According to optB88-vdW, Cu₃Si (tricopper silicide) in #221 (keeping the Cu₃Ge lattice) has a DOS within ~0.2 eV of EF of 0.332 states/eV per atom and an avg. Fermi velocity vF of 9.380 10⁵ m/s. According to PET-MAD-S 1.6 (machine-learned potential), Ga₂Ti₆C in #123 has a VRH shear modulus G of 52.81 GPa, an E_VRH of 138.6 GPa, an elastic modulus C11 of 220.4 GPa, an elastic modulus C12 of 95.92 GPa, an elastic modulus C13 of 89.44 GPa and an elastic modulus C33 of 142.9 GPa. According to HSE06 hybrid DFT, Ni₆Ru₃WMo₂ in #12 (-2.4% biaxial strain parallel to (001)) has a V/N of 12 Å³ per atom. According to HSE06 hybrid DFT, KClF in I4/mmm has a calculated E_gap of 4.7 eV. According to GGA-PBEsol, ScLuB₄ in #47 has a V/N of 10 Å³ per atom. At the mBEEF level, Nb2TiNi in P4mm shows a formation enthalpy of -0.1 eV/atom. At the GGA-PBEsol level, Pd₂RbCs₃Te₄ in #5 (under 1 GPa) shows a V/N of 35 Å³ per atom. At the HSE12s+SOC level, WCu3Al4 in Cmmm shows a V/N of 14 Å³ per atom.